Computed values

Sn2Ir3Ti3Li3Si [Imm2] by AM05 -> calculated Eg 0.97 eV
K2SiCl6 [Fm-3m], on the lattice of Rb2SiCl6 by PBEsol -> mean clamped-ion dielectric constant 2.765, direction-averaged n(0) 1.663, birefringence (ne − no) 0.000